Simulation summary

Within DD-RSH-CAM, the K interstitial ($\mathrm{K_{i}}$) in alpha-AlF$_3$ (remark: a lower state may be missing; the host's gap may be too wide; this method missed its lab check) is found to have a donor level (1+/0) above E$_v$ of 14.64 eV and a donor level (1+/0) below E$_c$ of 0.89 eV.

Within HSE, a pair made of Ti incorporated on the Hf sublattice and an O-site vacancy ($\mathrm{Ti_{Hf}}$–$\mathrm{V_{O}}$) in monoclinic HfO$_2$ (most favourable atomic arrangement for each defect charge) (remark: not checked against measurements) is found to have a double donor level (2+/1+) above E$_v$ of 3.08 eV, a pressure coefficient of the (+2/+1) transition level relative to the valence band maximum of 9 meV/GPa and a pressure coefficient of E$_C$ − ε(+2/+1) of -8 meV/GPa.

Bi on Mg's site in MgZnO2 in Pmc21 (an ordered alloy) was studied in r²SCAN with HSE06 band edges + a hydrogenic model with r²SCAN's band mass (remark: spin-orbit coupling matters here, and is left out; the host's gap may be too narrow), where its donor level (1+/0) above E$_v$ equals 3.78 eV and its donor level (1+/0) below E$_c$ equals 0.08 eV.

Within HSE, Bi on B's site in Al7BN8 in Cm (an ordered alloy) (remark: spin-orbit coupling matters here, and is left out; the host's gap may be too narrow) is found to have a double donor level (2+/1+) above E$_v$ of 1.46 eV, a double donor level (2+/1+) below E$_c$ of 3.59 eV, a donor level (1+/0) above E$_v$ of 1.92 eV, a donor level (1+/0) below E$_c$ of 3.12 eV, a transition level (0/2-) above E$_v$ of 4.09 eV and a transition level (0/2-) below E$_c$ of 0.95 eV.